DFT results

monoclinic CoNiPtSi3 in Pm
functional: HSEsol
remark: doubtful: it includes the strain energy of another functional's geometry
mixing energy relative to CoNi2Si3 and CoPt2Si3 in the P21/m structure: 7.717 meV per atom